Calculated properties

ZrSiO4 (I41/amd, no. 141), oxygen vacancy neighboring a nitrogen-for-oxygen substitution, charge -1
functional: r²SCAN
Bader partial charge q on one zirconium atom lying 1.7 Å from the defect center: 2.58 e
Bader partial charge q on one zirconium atom lying 1.8 Å from the defect center: 2.59 e
Bader partial charge q on one silicon atom lying 2.5 Å from the defect center: 1.90 e
average Bader charge of 4 O atoms 2.7 Å from the defect center: -1.50 e
Bader partial charge q on one silicon atom lying 2.8 Å from the defect center: 3.14 e
Bader partial charge q on one oxygen atom lying 3.0 Å from the defect center: -1.50 e

HfZrO4 (Pc), Ga on Hf's site next to Ga on Hf's site, polar orthorhombic phase, Hf and Zr in alternate (001) planes, charge -2
functional: r²SCAN
Bader partial charge q on one zirconium atom lying 3.3 Å from the defect center: 2.67 e
Bader partial charge q on one oxygen atom lying 3.5 Å from the defect center: -1.32 e
Bader partial charge q on one oxygen atom lying 3.6 Å from the defect center: -1.27 e
Bader partial charge q on one oxygen atom lying 3.7 Å from the defect center: -1.32 e
Bader partial charge q on one oxygen atom lying 3.8 Å from the defect center: -1.31 e
Bader partial charge q on one hafnium atom lying 4.3 Å from the defect center: 2.65 e

hexagonal La2O3 (P-3m1), Zr on La's site next to interstitial H, charge -2, atom: Zr with 5 O at 2.06 to 2.22 Å, part of the defect
functional: r²SCAN
net Bader charge on Zr in the ground state: 1.99 e

bare monoclinic ZrO2(-111), surface Zr atom (bonded to 6 O, and to O of the adsorbate; 1.3 Å below the adsorbate-free surface's top heavy atom) beside intact adsorbed CF3COOH, coverage 0.75 per nm²
functional: r²SCAN on r²SCAN+rVV10 geometries
remark: at best metastable, as a reacted form is lower; a bond of the surface opens
net Bader charge of the zirconium atom in the ground state: 2.65 e
Zr Bader charge (core-hole state, incl. hole charge): 2.71 e